| Compound | Symmetry | Case | Theory | Isotropic ¹³C hyperfine coupling a [MHz] | Axial ¹³C hyperfine coupling b (A∥ = a + 2b) [MHz] | Net spin on the atom (in its Voronoi cell) [electrons] |
|---|---|---|---|---|---|---|
| diamond (C) | - | substitutional Ag atom (AgC), charge -1, spin 1, about C3v symmetry, nucleus: C with 4 C at 1.47 to 1.56 Å, 2.64 Å from the atom with the most spin, mean of 3 alike | DD-PBE0 on HSE06 geometries | -7.98 | 0.41 | -0.005 |
| 4H-SiC | P63mc | As on the Si site paired with Cl on the C site (AsSi–ClC), 4H polytype, charge -1, spin 1/2, on the hexagonal site of C and the hexagonal site of Si, about C1 symmetry, nucleus: C with 4 Si at 1.88 to 1.89 Å, 4.42 Å from the atom with the most spin | PBEsol on HSE06 geometries | 26.9 | 1.05 | 0.013 |